DFT results

diffusion of the pair of substitutional Ti and a vacancy on Si sites along the (112)[1-10] symmetric tilt grain boundary in C11b MoSi2 / RPBE (remark: not checked against measurements) / segregation energy from the same defect in bulk MoSi2 (negative if bound): -2.01 eV